Calculated properties

Within r²SCAN, ordered NaTa$_{0.5}$Nb$_{0.5}$O$_3$ (P4/mmm) is found to have a bulk modulus K of 206 GPa.

ordered Si$_{0.5}$Ge$_{0.5}$ (Ama2) (uniaxial strain ∥ [100]: +0.8%) was studied in Tersoff (force field), where its elastic strain energy equals 0.607 meV/atom and its uniaxial stress σ (positive in tension) equals 1.151 GPa.

Within GGA-PBEsol, HgZn$_2$SeTe$_2$ (P3m1) (remark: doubtful) is found to have an elastic constant C$_{44}$ of 17.61 GPa, a Poisson's ratio (Voigt–Reuss–Hill average) of 0.345, a longitudinal sound velocity v$_l$ (polycrystalline) of 3.322 km s⁻¹, an isotropic aggregate V$_S$ of 1.616 km s⁻¹ and a Debye temperature from elastic constants of 177.7 K.

Within GGA-PBE, Cs$_2$PtGe$_2$ (cesium platinum germanide) (P$\bar{3}$m1) is found to have an enthalpy of formation of -0.12 eV atom⁻¹.

Within RPBE, Zn2SeTe (P-4m2) (+1% biaxial strain in the (100) plane, other dimensions held) is found to have an elastic strain energy of 1.326 meV/atom and an average in-plane stress (σ$_{xx}$ + σ$_{yy}$)/2 (tensile > 0) of 1.017 GPa.

Within EAM (force field), intermetallic AgAl$_3$ (P4/mmm) (-3% biaxial (001) strain at constant perpendicular cell length) (remark: without LO-TO splitting) is found to have a highest phonon wavenumber at q = 0 (without LO–TO splitting) of 313 1/cm.

Within r²SCAN, Sc3InN4 (P21/m) (+1.5% uniaxial strain along [100]) is found to have a distance from indium to the furthest atom in its first coordination sphere of 2.374 Å and a mean lateral strain ε$_{lat}$ of -0.308 %.

B1 beryllium monoxide was studied in PW91 (remark: doubtful: it includes the strain energy of another functional's geometry), where its ΔE relative to the WZ phase equals 336.4 meV/atom.